Computed values

[DFT-PBEsol] hexagonal close-packed Rb: ρ_calc = 1.639 g/cm^3, nearest-neighbor distance averaged over all atoms = 4.937 Å, lattice parameter a = 4.994 Å, cell length c = 8.016 Å, minimum distance from Rb to any other atom = 4.937 Å; vs expt.: Rb (Im-3m): density 1.53 g/cm³ (at STP)
[DFT-r2SCAN] CsInCuSe2 (Cmme, #67): ρ_calc = 5.021 g/cm^3, nearest-neighbor distance averaged over all atoms = 2.752 Å, lattice parameter a = 5.779 Å, unit cell dimension b = 15.06 Å, cell length c = 7.133 Å, mean distance between the copper site and the 4 closest atoms = 2.458 Å
[DFT-r2SCAN] Ni5GaSi (P4/mmm): ρ_calc = 8.050 g/cm^3, nearest-neighbor distance averaged over all atoms = 2.328 Å, lattice parameter a = 3.631 Å, cell length c = 6.123 Å, mean distance between the gallium site and the 12 closest atoms = 2.520 Å
[DFT-PBEsol] cubic SrVO3, uniaxial [110] strain of +1.5%: ρ_calc = 5.534 g/cm^3, nearest-neighbor distance averaged over all atoms = 2.066 Å, shortest center-to-vertex distance in the O coordination polyhedron = 1.900 Å, longest center-to-vertex distance in the O coordination polyhedron = 1.919 Å, strain averaged over the two transverse directions = -0.379 %
[DFT-r2SCAN] Ta2Mo5 (C2/m, #12): ρ_calc = 12.31 g/cm^3, nearest-neighbor distance averaged over all atoms = 2.736 Å, lattice parameter a = 10.11 Å, unit cell dimension b = 3.188 Å, cell length c = 7.121 Å, angle β between the conventional lattice vectors a and c = 98.05 deg
[DFT-r2SCAN] ScTiPbN (P-6m2, #187): ρ_calc = 8.047 g/cm^3, nearest-neighbor distance averaged over all atoms = 2.386 Å, lattice parameter a = 3.252 Å, cell length c = 28.30 Å
[DFT-r2SCAN] HfPd3Si5 (Imm2): ρ_calc = 6.964 g/cm^3, nearest-neighbor distance averaged over all atoms = 2.504 Å, lattice parameter a = 4.129 Å, unit cell dimension b = 12.52 Å, cell length c = 5.890 Å, mean distance between the hafnium site and the 10 closest atoms = 2.809 Å
[DFT-r2SCAN] Cd4SnS5 (R-3m, #166): ρ_calc = 5.720 g/cm^3, nearest-neighbor distance averaged over all atoms = 2.751 Å, lattice parameter a = 3.913 Å, cell length c = 47.86 Å, mean distance between the cadmium site and the 6 closest atoms = 2.742 Å
[DFT-PBEsol] ZnIn8 (I4/mmm, #139): ρ_calc = 7.545 g/cm^3, nearest-neighbor distance averaged over all atoms = 3.176 Å, lattice parameter a = 9.844 Å, cell length c = 4.469 Å, mean distance between the zinc site and the 12 closest atoms = 3.183 Å
[DFT-PBEsol] MoCo3 (P-6m2, #187): ρ_calc = 9.644 g/cm^3, nearest-neighbor distance averaged over all atoms = 2.472 Å, lattice parameter a = 2.581 Å, cell length c = 8.142 Å, mean distance between the molybdenum site and the 12 closest atoms = 2.596 Å
[rev-vdW-DF2] PdS2I6 (P-1): ρ_calc = 4.950 g/cm^3, nearest-neighbor distance averaged over all atoms = 2.481 Å, lattice parameter a = 4.717 Å, unit cell dimension b = 7.345 Å, cell length c = 9.694 Å, mean distance between the I site and its first-shell neighbors = 2.551 Å
[DFT-HSE06] Cu2SiSe3 (P21/c): ρ_calc = 5.133 g/cm^3, nearest-neighbor distance averaged over all atoms = 2.331 Å, lattice parameter a = 6.510 Å, unit cell dimension b = 6.537 Å, cell length c = 13.55 Å, angle β between the conventional lattice vectors a and c = 118.4 deg; vs expt.: Cu2SiSe3 (β, monoclinic, Cc): density 5.237 g/cm³ (X-ray density)
[DFT-r2SCAN] CaHgGe (P63/mmc): ρ_calc = 7.100 g/cm^3, nearest-neighbor distance averaged over all atoms = 2.854 Å, lattice parameter a = 4.531 Å, cell length c = 8.243 Å, mean distance between the mercury site and the 3 closest atoms = 2.616 Å
[DFT-PBEsol] Cu5CoAl4 (P4/mmm): ρ_calc = 6.437 g/cm^3, nearest-neighbor distance averaged over all atoms = 2.521 Å, lattice parameter a = 3.033 Å, cell length c = 13.59 Å, mean distance between the copper site and the 8 closest atoms = 2.540 Å
[DFT-r2SCAN] In2Ga2N3As (Pm): ρ_calc = 5.617 g/cm^3, nearest-neighbor distance averaged over all atoms = 2.031 Å, unit cell dimension b = 3.425 Å, angle β between the conventional lattice vectors a and c = 109.2 deg, mean distance between the nitrogen site and the 4 closest atoms = 2.154 Å
[HSE06+D3] InGa3Te4 (R3m, #160): ρ_calc = 5.364 g/cm^3, nearest-neighbor distance averaged over all atoms = 2.620 Å, lattice parameter a = 4.146 Å, cell length c = 52.04 Å, mean distance between the tellurium site and the 3 closest atoms = 2.716 Å
[DFT-PBEsol] ZrRu3Ge2Si2 (Pm): ρ_calc = 8.474 g/cm^3, nearest-neighbor distance averaged over all atoms = 2.470 Å, lattice parameter a = 4.771 Å, unit cell dimension b = 4.168 Å, cell length c = 5.929 Å, angle β between the conventional lattice vectors a and c = 97.91 deg
[DFT-r2SCAN] HfPd2Te3Se3 (P3m1, #156): ρ_calc = 7.221 g/cm^3, nearest-neighbor distance averaged over all atoms = 2.650 Å, lattice parameter a = 3.886 Å, cell length c = 17.78 Å, mean distance between the hafnium site and the 6 closest atoms = 2.781 Å
[DFT-PBEsol] Na2UBr6 (Fm-3m, #225): ρ_calc = 4.240 g/cm^3, nearest-neighbor distance averaged over all atoms = 2.960 Å, lattice parameter a = 10.62 Å, mean distance between the sodium site and the 12 closest atoms = 3.754 Å
[DFT-r2SCAN] Ru6Rh6CuNi3 (Fmm2, #42): ρ_calc = 11.72 g/cm^3, nearest-neighbor distance averaged over all atoms = 2.577 Å, lattice parameter a = 8.472 Å, unit cell dimension b = 10.57 Å, cell length c = 9.261 Å, mean distance between the rhodium site and the 12 closest atoms = 2.641 Å
[DFT-r2SCAN] LiAc2OsSe6 (Fm-3m, #225): ρ_calc = 7.772 g/cm^3, nearest-neighbor distance averaged over all atoms = 2.663 Å, lattice parameter a = 9.870 Å, mean distance between the lithium site and the 6 closest atoms = 2.483 Å
[DFT-r2SCAN] WCuAl (Imma, #74): ρ_calc = 11.39 g/cm^3, nearest-neighbor distance averaged over all atoms = 2.532 Å, lattice parameter a = 4.774 Å, unit cell dimension b = 4.957 Å, cell length c = 6.761 Å, mean distance between the tungsten site and the 16 closest atoms = 2.868 Å
[DFT-PBEsol] Cd5SnSe4Te2 (Pmm2, #25): ρ_calc = 7.013 g/cm^3, nearest-neighbor distance averaged over all atoms = 2.876 Å, lattice parameter a = 3.650 Å, unit cell dimension b = 11.87 Å, cell length c = 6.841 Å, mean distance between the cadmium site and the 6 closest atoms = 2.915 Å
[DFT-r2SCAN] Ti6AlInN2 (P4/mmm, #123): ρ_calc = 5.304 g/cm^3, nearest-neighbor distance averaged over all atoms = 2.231 Å, lattice parameter a = 4.182 Å, cell length c = 8.181 Å, mean distance between the aluminum site and the 12 closest atoms = 2.872 Å